First-principles data

Q: What does r²SCAN give for Zr2SnC MAX phase (space group P63/mmc)?
A: The volume per atom is 18.1 Å³/atom.